Formula; Symmetry; Method; Average volume per atom [Å³/atom]
SnFrSbTe3; P21/m; r2SCAN+rVV10; 41